Calculated properties

Task: estimate the r2SCAN on r2SCAN+rVV10 geometries result for a surface Co atom (bonded to 9 Co, and to N and 3 Si of the adsorbate; level with the adsorbate-free surface's top heavy atom) beside reacted trisilylamine (split into H8NSi3 (on Co) and H (on Co)) on pristine cobalt (0001) substrate (at a coverage of 1.19/nm²) (remark: other products may be lower).
Answer: Q_Bader of Co (ground state) 0.14 e, Bader charge of Co with the core hole (hole charge included) 0.03 e, ground-state local spin moment of Co 1.82 μB and Co local spin moment in the core-ionized state 0.53 μB

Task: estimate the r2SCAN on r2SCAN+rVV10 geometries result for a surface Co atom (bonded to 7 Si, and to Al of the adsorbate; 0.6 Å below the adsorbate-free surface's top heavy atom) beside intact adsorbed AlMe2Cl on CoSi2(111) (bare, Si-Co-Si termination) (at a coverage of 0.91/nm²) (remark: at best metastable, as a reacted form is lower).
Answer: Q_Bader of Co (ground state) -1.50 e and Bader charge of Co with the core hole (hole charge included) -1.15 e